| Formula | Space group | Theory | Remark | Total magnetic moment per atom [μB per atom] |
|---|---|---|---|---|
| filled skutterudite PrOs₄P₁₂ | - | DFT (r2SCAN) | 4f moments left out | 0.0 |
| monoclinic Ag₂PtO₃ | C2/m, #12 | DFT (r2SCAN) | - | 0.0 |